Q: What does LAK on r²SCAN geometries give for an O atom (bonded to 1 In, 1 Ga and 2 Zn; 3.90 Å from the defect) at interstitial H (charge +1; as a hydroxyl; nearest metals Ga at 2.5 Å, Zn at 2.5 Å, Zn at 2.5 Å, Zn at 2.6 Å and Ga at 3.0 Å) in amorphous InGaZnO4 (remark: such values missed their lab check; a learned potential made the glass)?
A: The oxygen-17 quadrupolar coupling C_Q is -2.57 MHz.